Compound & Symmetry & Theory & Result \\
\hline
ScHf$_5$N$_5$ & C2/m & DFT-r2SCAN & spread of the superconducting gap over the Fermi surface in r2SCAN 44 %; coherence length without defects in r2SCAN 213 nm; London penetration depth without defects in r2SCAN 59 nm; product of λ and the phonons' mean square energy in r2SCAN 670 meV²; logarithmic mean energy of the phonons that couple 22.2 meV \\
Hf$_4$ZrN$_5$ & I4/m & DFT-r2SCAN & spread of the superconducting gap over the Fermi surface in r2SCAN 50 %; coherence length without defects 64 nm; London penetration depth without defects in r2SCAN 33 nm; product of λ and the phonons' mean square energy in r2SCAN 1122 meV²; logarithmic mean energy of the phonons that couple in r2SCAN 24.0 meV \\
Mg2In6Sn & P-1 & DFT-r2SCAN & spread of the superconducting gap over the Fermi surface in r2SCAN 31 %; coherence length without defects in r2SCAN 174 nm; London penetration depth without defects in r2SCAN 44 nm; product of λ and the phonons' mean square energy in r2SCAN 76 meV²; logarithmic mean energy of the phonons that couple in r2SCAN 5.3 meV \\
Y$_2$Pt$_3$Ga$_5$ & Cmc2$_1$ & DFT-r2SCAN & spread of the superconducting gap over the Fermi surface in r2SCAN 48 %; coherence length without defects in r2SCAN 337 nm; London penetration depth without defects in r2SCAN 65 nm; product of λ and the phonons' mean square energy 104 meV²; logarithmic mean energy of the phonons that couple in r2SCAN 10.5 meV \\
DyPdZn & P$\bar{6}$2m & DFT-r2SCAN & spread of the superconducting gap over the Fermi surface in r2SCAN 26 %; coherence length without defects in r2SCAN 130 nm; London penetration depth without defects in r2SCAN 66 nm; product of λ and the phonons' mean square energy in r2SCAN 88 meV²; logarithmic mean energy of the phonons that couple in r2SCAN 9.3 meV \\
Ti$_4$SiN$_3$ & P6$_3$/mmc & DFT-r2SCAN & spread of the superconducting gap over the Fermi surface in r2SCAN 43 %; coherence length without defects in r2SCAN 54 nm; London penetration depth without defects in r2SCAN 58 nm; product of λ and the phonons' mean square energy in r2SCAN 1069 meV²; logarithmic mean energy of the phonons that couple in r2SCAN 32.0 meV \\
Ti$_4$WC$_5$ & R$\bar{3}$m & DFT-r2SCAN & spread of the superconducting gap over the Fermi surface in r2SCAN 108 %; coherence length without defects in r2SCAN 137 nm; London penetration depth without defects in r2SCAN 62 nm; product of λ and the phonons' mean square energy in r2SCAN 1016 meV²; logarithmic mean energy of the phonons that couple 23.8 meV \\